Computed values

We ran DFT (PBEsol) on TiNbMo3 [R3m] and found that its resistivity times mean free path, ρλ (in the basal plane) is 7.873 10⁻¹⁶ Ω m², its resistivity times mean free path, ρλ (along c) is 9.356 10⁻¹⁶ Ω m², its Poisson's ratio (Hill average) is 0.331, its longitudinal speed of sound in a polycrystal is 6.096 km/s, its transverse speed of sound in a polycrystal is 3.066 km/s and its elastic Debye temperature is 408.8 K.

We ran MEAM (force field) on PtCu₃ intermetallic [Pm3̄m] (+1.2% isotropic strain within the (001) plane) (remark: without LO-TO splitting) and found that its top optical phonon is 201 cm-1.

When Ta₂CrRh₉ intermetallic [P3̄m1] is calculated with BEEF-vdW, the calculated band gap is 0.0 eV.

We ran r2SCAN meta-GGA on the cesium strontium bismuth bromide CsSrBiBr₆ [P312] (remark: without LO-TO splitting) and found that its top optical phonon is 159 cm-1.

When L21 FeCo₂Ga (+0.75% axial strain in the [111] direction) is calculated with PBEsol+DMFT, the largest lasting moment of a d shell in the paramagnet is 2.605 μB and the largest instantaneous moment of a d shell is 2.805 μB.

We ran HSE06+BSE on BAsO₄ [F4̄3m] and found that its binding energy of the lowest direct exciton is 1.825 eV and its refractive index at 589 nm with excitons is 1.587. Measurements on BAsO4 (tetragonal, I-4) find a refractive index of 1.68 (at 589 nm).

We ran GW (G₀W₀@HSE06) on MgB₂GeN₄ [I4̄2m] (+1.2% axial strain in the [100] direction) and found that its calculated smallest direct gap is 4.826 eV.

We ran DFT (PBEsol) on TaSn₂ intermetallic [I4/mcm] and found that its density of states within about 0.4 eV of the Fermi level is 0.559 states/eV per atom, its Drude plasma energy (mean over directions) is 5.126 eV, its Drude plasma energy (in the basal plane) is 4.766 eV, its Drude plasma energy (along c) is 5.778 eV, its resistivity times mean free path, ρλ (mean over directions) is 11.73 10⁻¹⁶ Ω m² and its resistivity times mean free path, ρλ (in the basal plane) is 13.41 10⁻¹⁶ Ω m².

We ran r2SCAN0 on MgZnAsI [R3̄m] and found that its calculated smallest direct gap is 2.882 eV.

We ran HSE06 hybrid DFT on the vanadium iridium germanide VIrGe [F4̄3m] (same cell size and shape as VCoGe) and found that its calculated band gap is 1.1 eV.

We ran DFT (PBEsol) on Ta₄RuCo intermetallic [I422] and found that its bulk modulus is 238 GPa.

When VNi₅ intermetallic [F4̄3m] (same cell size and shape as ZrNi₅) is calculated with r2SCAN meta-GGA (remark: without LO-TO splitting), the top optical phonon is 403 cm-1.

When VS2 [R3m] (-2.4% uniaxial strain along [1-100]) is calculated with PBEsol+DMFT, the calculated band gap is 0.0 eV.

We ran DFT-LDA on the hafnium silicide HfSi [Cmcm] and found that its density of states within about 0.2 eV of the Fermi level is 0.249 states/eV per atom and its energy relative to the Pnma structure is 1.55 meV/atom.

We ran r2SCAN meta-GGA on Nb₈Au intermetallic [I4/mmm] (remark: without LO-TO splitting) and found that its top optical phonon is 236 cm-1.

We ran SevenNet-0 (machine-learned potential) on CaHOF [Pmn21] and found that its energy of formation is -2.7 eV/atom.

When the lanthanum silver tungsten oxide LaAgW₂O₈ [I4̄] is calculated with DFT (PBEsol), the mean electronic relative permittivity is 4.669, the long-wavelength refractive index (mean over directions) is 2.161 and the birefringence (extraordinary less ordinary index) is -0.019.

We ran SevenNet-0 (machine-learned potential) on the iron zirconium silicide Fe₄ZrSi₃ [P4/mmm] and found that its shear modulus (Hill average) is 70.47 GPa, its Young's modulus (Hill average) is 194.2 GPa, its elastic constant C11 is 393.4 GPa, its elastic constant C12 is 220.3 GPa, its elastic constant C13 is 226.8 GPa and its elastic constant C33 is 284.7 GPa.

When the silver palladium hydride AgPdH₃ [P6₃/mmc] is calculated with MACE-MPA-0 (machine-learned potential) (remark: without LO-TO splitting), the top optical phonon is 1380 cm-1.

When Pd3CuZn2 [P4/mmm] is calculated with PBEsol+SOC, the calculated band gap is 0.0 eV.

We ran OFR2 on the strontium palladium germanide SrPdGe₃ [Fmm2] and found that its density of states within about 0.4 eV of the Fermi level is 0.331 states/eV per atom.

We ran rSCAN on W2GaC [R3m] (+2.4% biaxial strain in the (0001) plane, other dimensions held) and found that its calculated band gap is 0.0 eV.

We ran DFT (PBEsol) on Na3MnH6 [R-3] and found that its largest spin moment on one atom is 1.675 μB.

We ran SevenNet-l3i5 (machine-learned potential) on CdZn₄Se₄Te [R3m] (+0.8% isotropic strain within the (112̄0) plane) (remark: without LO-TO splitting) and found that its top optical phonon is 206 cm-1.

We ran r2SCAN meta-GGA on Ga₅AlN₂P₄ [P3m1] (+0.8% isotropic strain within the (112̄0) plane) and found that its lowest optical phonon at the zone centre (negative if imaginary) is 53.33 cm⁻¹.

We ran r2SCAN+rVV10 on Pb₃Sn₂SeTe₄ [I4mm] and found that its volume is 32 Å³/atom.

We ran r2SCAN meta-GGA on LiZrCu₄ intermetallic [F4̄3m] and found that its density of states within about 0.2 eV of the Fermi level is 0.558 states/eV per atom.

When omega-Nb [P6/mmm] (-1.5% axial strain in the [11̄00] direction) is calculated with HSE06 hybrid DFT (remark: without LO-TO splitting), the top optical phonon is 208 cm-1.

When Fe₂Co intermetallic [P3̄m1] (+3% isotropic strain within the (0001) plane) is calculated with HSE06 hybrid DFT, the density of states within about 0.2 eV of the Fermi level is 0.360 states/eV per atom, the spin polarisation near the Fermi level is -41.27 %, the largest spin moment on one atom is 3.189 μB, the energy relative to the unstrained cell is 22.95 meV/atom and the mean in-plane stress, positive in tension is 9.527 GPa.

When Mg2Cd3Se2Te3 [Imm2] (at 4 GPa) is calculated with DFT (PBEsol) (remark: without LO-TO splitting), the top optical phonon is 312 cm-1.

We ran HSE06 hybrid DFT on Rb₂PdTeSe [Imm2] and found that its calculated smallest direct gap is 2.197 eV.

We ran DFT (PBEsol) on YOF [P4/nmm] and found that its mean electronic relative permittivity is 4.038, its long-wavelength refractive index (mean over directions) is 2.009 and its birefringence (extraordinary less ordinary index) is -0.054. Experiment gives YOF (orthorhombic) a refractive index of 1.76 (at 589 nm).